First-principles data

Task: estimate the HSE06 ΔSCF on r2SCAN+rVV10 geometries result for a surface O atom (bonded to 2 Hf, and to Hf of the adsorbate; 0.6 Å below the adsorbate-free surface's top heavy atom) beside the adsorbed product of the step O-H* + O-Hf(MeCp)2(OMe)* → (O)2Hf(MeCp)2* + MeOH (earlier: Hf(MeCp)2Me(OMe) binds at O-H and loses Me as CH4) on hydroxylated monoclinic HfO2(-111), with 2.3 terminal OH and 2.3 bridging OH per nm² (coverage 0.76 per nm²) (remark: its lab check passed, but had no case like this; the product may have lower forms).
Answer: core-level O 1s binding energy (from the vacuum level of the adsorbate-free surface, calibrated to one measured line) 535.19 eV and core-level O 1s binding-energy shift (relative to the substrate's own line) 0.00 eV

Task: estimate the r2SCAN ΔSCF on r2SCAN+rVV10 geometries result for an O atom (in C9H17HfN2O3; bonded to H and O; donating an H bond to O) of the adsorbed product of the step O-Hf(C5H5)(NMe2)2* + O3 → O-Hf(C5H5)(NMe2)(NMeCH2-OOOH)* (earlier: HfCp(NMe2)3 binds at O-H and loses NMe2 as HNMe2) on OH-terminated α-cristobalite SiO2(101) bearing 4.9 single Si–OH groups per square nanometer (coverage 0.61 per nm²) (remark: its lab check passed, but had no case like this; the product may have lower forms; less sure, as electrons probably drifted into a level that the hole pulls down).
Answer: core-level O 1s binding energy (from the vacuum level of the adsorbate-free surface, calibrated to one measured line) 539.11 eV, core-level O 1s binding-energy shift (relative to the substrate's own line) 1.14 eV and final-state (screening) part of the O 1s shift (relative to the substrate's own line) -0.25 eV

Task: estimate the HSE06 ΔSCF on r2SCAN+rVV10 geometries result for an O atom (in CO2; bonded to C) of reacted CO2 (inserted into a surface Si-Si bond) on OH/H-terminated Si(100)-(2×1) (one of each per dimer, all OH on the same side of the dimer row) (coverage 0.85 per nm²) (remark: other products may be lower; less sure, as electrons probably drifted into a level that the hole pulls down).
Answer: core-level O 1s binding energy (from the vacuum level of the adsorbate-free surface, calibrated to one measured line) 536.00 eV

Q: What does PBEsol ΔSCF on r2SCAN geometries give for an O atom (bonded to 2 Zr at 2.02 to 2.04 Å and 1 W at 2.17 Å; 2.7 Å from the defect's centre; 2.1 Å into the orthorhombic Hf0.5Zr0.5O2 from the electrode's outer plane that the polarization points towards) at Cl on O's site (1.5 Å into the orthorhombic Hf0.5Zr0.5O2 from the electrode's outer plane that the polarization points towards) in a stack of orthorhombic Hf0.5Zr0.5O2 MIM structure (W(001) electrodes, O excess of 6.0 atoms/nm²) (remark: atoms' shifts narrowly missed their lab check; one small model of the interface; the stack has a lower, rebuilt form; includes a wider rearrangement of the stack; the oxide's binding energies are probably too high)?
A: The core-level O 1s binding energy (from the Fermi level, calibrated to one measured line) is 530.55 eV.

Task: estimate the PBEsol ΔSCF on r2SCAN+rVV10 geometries result for an O atom (bonded to C and Si, and to Al of the surface) of intact adsorbed SiMe3(OMe) on clean α-Al2O3(0001) (coverage 0.73 per nm²) (remark: its lab check passed, but had no case like this; at best metastable, as a reacted form is lower).
Answer: core-level O 1s binding energy (from the vacuum level of the adsorbate-free surface, calibrated to one measured line) 538.91 eV and core-level O 1s binding-energy shift (relative to the substrate's own line) 3.45 eV

Q: What does r2SCAN ΔSCF on r2SCAN+rVV10 geometries give for an O atom (in OH; bonded to H, and to 3 Mo of the surface) of the adsorbed product of the step H2O → OH* + H* (H2O dissociates at a bond to H) on Mo(110) with one threefold-site O atom per two top-layer Mo atoms (2×1 periodicity) (coverage 0.89 per nm²) (remark: the product may have lower forms)?
A: The core-level O 1s binding energy (from the Fermi level, calibrated to one measured line) is 532.12 eV.

Task: estimate the HSE06 ΔSCF on r2SCAN+rVV10 geometries result for a surface O atom (bonded to 2 H and In; donating an H bond to Cl, donating an H bond to O; 0.3 Å above the adsorbate-free surface's top heavy atom) beside intact adsorbed HfCl4 on amorphous InGaZnO4 surface at a coverage of 6.9 OH per nm² (coverage 0.86 per nm²) (remark: its lab check passed, but had no case like this; one small patch, and a learned potential made the glass; the surface is metastable, as it has a lower form; a bond of the surface opens).
Answer: core-level O 1s binding energy (from the vacuum level of the adsorbate-free surface, calibrated to one measured line) 537.82 eV and core-level O 1s binding-energy shift (relative to the substrate's own line) 3.28 eV

Task: estimate the HSE06 ΔSCF on r2SCAN+rVV10 geometries result for fluorinated wurtzite ZnO(0001), with 5.6 bridging F per nm² (remark: its lab check passed, but had no case like this; the slab has an unscreened polarization field).
Answer: core-level O 1s binding energy (interior line, about 5 Å deep, from the vacuum level, calibrated to one measured line) 535.85 eV